First-principles data

crystal	system	functional	remark	result
amorphous In-Ga-Zn oxide (In:Ga:Zn = 2:3:1)	O atom (bonded to 1 In, 1 Ga and 1 Zn; to 1 In, 1 Ga and 2 Zn without the defect; 2.85 Å from the defect) at an O vacancy holding one H (charge +1; as H on metal; the missing O was bonded to 2 In and 2 Ga; nearest metals Ga at 1.9 Å, In at 2.3 Å, Ga at 2.5 Å, In at 2.8 Å and Ga at 3.6 Å)	r2SCAN	such values missed their lab check; a learned potential made the glass	¹⁷O quadrupole coupling constant (C_Q) 5.22 MHz; electric-field-gradient (EFG) asymmetry η 0.41
indium gallium oxide (amorphous, 1 In per 5 Ga)	O atom (bonded to 3 Ga; 3.19 Å from the defect) at an O vacancy holding one H (charge +1; as H on metal; the missing O was bonded to 1 In and 2 Ga; nearest metals Ga at 1.6 Å, In at 2.3 Å, Ga at 2.7 Å, Ga at 2.9 Å and Ga at 3.2 Å)	r2SCAN	such values missed their lab check; a learned potential made the glass; includes a lasting rearrangement of the glass	¹⁷O quadrupole coupling constant (C_Q) 4.03 MHz; electric-field-gradient (EFG) asymmetry η 0.25
gallium zinc oxide (amorphous, 2 Ga per 1 Zn)	O atom (bonded to 3 Ga and 1 Zn; 3.24 Å from the defect) at an O vacancy (charge +2; the missing O was bonded to 2 Ga and 1 Zn; nearest metals Zn at 2.4 Å, Ga at 2.5 Å, Ga at 2.8 Å, Ga at 2.9 Å and Zn at 3.3 Å)	LAK on r2SCAN geometries	such values missed their lab check; a learned potential made the glass	¹⁷O quadrupole coupling constant (C_Q) 3.86 MHz
amorphous In-Ga oxide (In:Ga = 2:1)	O atom (bonded to 2 In and 2 Ga; 2.51 Å from the defect) at an O vacancy holding one H (charge +1; as H on metal; the missing O was bonded to 2 In and 2 Ga; nearest metals In at 1.9 Å, Ga at 2.0 Å, In at 2.1 Å, Ga at 2.9 Å and Ga at 3.6 Å)	r2SCAN	such values missed their lab check; a learned potential made the glass; includes a lasting rearrangement of the glass	¹⁷O quadrupole coupling constant (C_Q) 1.06 MHz; electric-field-gradient (EFG) asymmetry η 0.73
amorphous InGaZnO<sub>4</sub> with a low mass density of 4.75 g cm⁻³	O atom (bonded to 2 In, 1 Ga and 1 Zn; 2.59 Å from the defect) at an O vacancy with one H 4.1 Å away (charge +1; as H on metal; the missing O was bonded to 2 Ga and 1 Zn; the metals nearest to the vacant site are Zn at 2.0 Å, Ga at 2.5 Å, Ga at 3.3 Å, In at 3.6 Å and In at 3.7 Å)	HSE06 on r2SCAN geometries	such values missed their lab check; a learned potential made the glass; includes a lasting rearrangement of the glass	¹⁷O quadrupole coupling constant (C_Q) 4.71 MHz
indium gallium oxide (amorphous, 1 In per 2 Ga)	O atom (bonded to 1 In and 2 Ga; 2.62 Å from the defect) at interstitial H (charge -1; as H on metal; nearest metals In at 1.8 Å, In at 2.0 Å, Ga at 2.7 Å, Ga at 2.9 Å and Ga at 3.0 Å)	LAK on r2SCAN geometries	such values missed their lab check; a learned potential made the glass; usually not the lowest form at this charge	¹⁷O quadrupole coupling constant (C_Q) 4.10 MHz
amorphous In-Ga-Zn oxide (In:Ga:Zn = 2:1:2)	O atom (bonded to 1 In and 2 Ga at 1.84 to 2.20 Å), defect-free, quenched sample 5	r2SCAN	such values missed their lab check; a learned potential made the glass	¹⁷O quadrupole coupling constant (C_Q) 5.51 MHz; electric-field-gradient (EFG) asymmetry η 0.23
indium gallium oxide (amorphous, 1 In per 1 Ga)	O atom (bonded to 2 In and 1 Ga; to 2 In and 2 Ga without the defect; 2.75 Å from the defect) at an O vacancy holding one H (charge +1; as H on metal; the missing O was bonded to 3 In and 1 Ga; nearest metals In at 2.0 Å, In at 2.1 Å, Ga at 2.4 Å, In at 2.6 Å and In at 3.8 Å)	HSE06 on r2SCAN geometries	such values missed their lab check; a learned potential made the glass	¹⁷O quadrupole coupling constant (C_Q) 5.84 MHz
a-InGaZnO (In:Ga:Zn = 3:1:1)	O atom (bonded to 2 In and 1 Ga; 2.43 Å from the defect) at interstitial H (charge -1; as a hydroxyl; nearest metals Zn at 2.4 Å, In at 2.6 Å, Ga at 2.6 Å, In at 2.7 Å and In at 2.9 Å)	r2SCAN	such values missed their lab check; a learned potential made the glass; metals trap two of the electrons, and in HSE06 such forms are almost never as stable as charge +1; includes a lasting rearrangement of the glass	¹⁷O quadrupole coupling constant (C_Q) 4.98 MHz; electric-field-gradient (EFG) asymmetry η 0.21
amorphous In-Zn oxide (In:Zn = 1:2)	O atom (bonded to 4 Zn; 3.29 Å from the defect) at an O vacancy holding one H (charge -1; as H on metal; the missing O was bonded to 2 In and 2 Zn; nearest metals Zn at 1.9 Å, In at 2.1 Å, In at 2.3 Å, Zn at 2.7 Å and Zn at 3.2 Å)	HSE06 on r2SCAN geometries	such values missed their lab check; a learned potential made the glass; it may ionize in a larger cell; metals trap two of the electrons, and in HSE06 such forms are almost never as stable as charge +1	¹⁷O quadrupole coupling constant (C_Q) 1.81 MHz
indium gallium oxide (amorphous, 3 In per 1 Ga)	O atom (of a hydroxyl; neighbours Ga at 1.97 Å (which has 4 O), In at 2.34 Å (5 O), In at 2.64 Å (6 O); H at 0.986 Å; 0.99 Å from the defect) at an O vacancy holding two H (charge +2; as one H on metal and a hydroxyl; the missing O was bonded to 2 In and 2 Ga; nearest metals Ga at 1.8 Å, In at 2.4 Å, Ga at 2.4 Å, In at 2.4 Å and Ga at 3.4 Å)	r2SCAN	such values missed their lab check; a learned potential made the glass; the sign means little, as η is near 1	¹⁷O quadrupole coupling constant (C_Q) 5.11 MHz; electric-field-gradient (EFG) asymmetry η 0.98
a-InGaZnO (In:Ga:Zn = 3:2:1)	O atom (of a hydroxyl; neighbours Ga at 1.93 Å (which has 4 O), In at 2.15 Å (5 O), In at 2.52 Å (6 O); H at 0.996 Å; 1.0 Å from the defect) at an O vacancy holding two H (charge +2; as one H on metal and a hydroxyl; the missing O was bonded to 3 In and 1 Ga; nearest metals In at 2.1 Å, In at 2.2 Å, Ga at 2.4 Å, In at 2.4 Å and Ga at 3.7 Å)	r2SCAN	such values missed their lab check; a learned potential made the glass	¹⁷O quadrupole coupling constant (C_Q) -4.44 MHz; electric-field-gradient (EFG) asymmetry η 0.44
amorphous Ga-Zn oxide (Ga:Zn = 1:1)	O atom (bonded to 2 Ga and 1 Zn; to 2 Ga and 2 Zn without the defect; 2.79 Å from the defect) at an O vacancy holding one H (charge -1; as H on metal; the missing O was bonded to 1 Ga and 2 Zn; nearest metals Ga at 1.7 Å, Zn at 2.0 Å, Zn at 2.3 Å, Zn at 2.8 Å and Ga at 3.6 Å)	r2SCAN	such values missed their lab check; a learned potential made the glass; it may ionize in a larger cell; metals trap two of the electrons	¹⁷O quadrupole coupling constant (C_Q) 5.43 MHz; electric-field-gradient (EFG) asymmetry η 0.23
a-InGaZnO (In:Ga:Zn = 1:4:1)	O atom (bonded to 1 In and 2 Ga; 2.98 Å from the defect) at an O vacancy holding one H (charge +1; as H on metal; the missing O was bonded to 1 In, 1 Ga and 1 Zn; nearest metals Ga at 1.9 Å, In at 2.2 Å, Zn at 2.2 Å, Ga at 3.4 Å and Ga at 3.6 Å)	HSE06 on r2SCAN geometries	such values missed their lab check; a learned potential made the glass	¹⁷O quadrupole coupling constant (C_Q) 5.43 MHz
a-InGaZnO (In:Ga:Zn = 5:1:6)	O atom (bonded to 2 In and 2 Zn; 3.80 Å from the defect) at interstitial H (charge -1; as a hydroxyl; nearest metals In at 2.6 Å, In at 2.6 Å, In at 2.6 Å, Ga at 2.7 Å and Zn at 2.9 Å)	r2SCAN	such values missed their lab check; a learned potential made the glass; it may ionize in a larger cell; metals trap two of the electrons, and in HSE06 such forms are almost never as stable as charge +1; includes a lasting rearrangement of the glass	¹⁷O quadrupole coupling constant (C_Q) 5.62 MHz; electric-field-gradient (EFG) asymmetry η 0.23
indium zinc oxide (amorphous, 2 In per 1 Zn)	O atom (bonded to 4 In; 2.93 Å from the defect) at an O vacancy holding one H (charge -1; as H on metal; the missing O was bonded to 3 In; nearest metals In at 1.7 Å, In at 2.3 Å, In at 2.5 Å, In at 3.0 Å and In at 3.0 Å)	r2SCAN	such values missed their lab check; a learned potential made the glass; the structure isn't a minimum in HSE06; it may ionize in a larger cell; metals trap two of the electrons, and in HSE06 such forms are almost never as stable as charge +1	¹⁷O quadrupole coupling constant (C_Q) -2.84 MHz; electric-field-gradient (EFG) asymmetry η 0.16